Calculated properties

At the strained cells' levels (r2SCAN, without spin-orbit coupling) level, La3AlS6 in Cmc2_1 shows a deformation potential constant for holes of 3.9 eV.
According to strained cells' levels (r2SCAN, without spin-orbit coupling), Rb2Sn2S3 in P2_1/c (temperature: 600, bands: hse06, carriers: holes, doping: 19) has a deformation potential constant for holes of 1.1 eV.
At the strained cells' levels (r2SCAN, without spin-orbit coupling) level, W7MoSe16 in P-6m2 shows a deformation potential constant for holes of 3.8 eV.
At the strained cells' levels (r2SCAN, without spin-orbit coupling) level, RuSe2 in Pa-3 shows a deformation potential constant for holes of 0.4 eV.
According to strained cells' levels (r2SCAN, without spin-orbit coupling), ScRhTe in F-43m has a deformation potential constant for holes of 1.6 eV.
According to strained cells' levels (r2SCAN, without spin-orbit coupling), ThOTe in P4/nmm (temperature: 600, bands: hse06, carriers: holes, doping: 19) has a deformation potential constant for holes of 4.2 eV.
According to strained cells' levels (r2SCAN, without spin-orbit coupling), chalcopyrite LiGaTe2 has a deformation potential constant for holes of 1.1 eV.
At the strained cells' levels (r2SCAN, without spin-orbit coupling) level, rhombohedral Bi2Te3 (temperature: 300, bands: hse06, carriers: holes, doping: 19) shows a deformation potential constant for holes of 4.0 eV.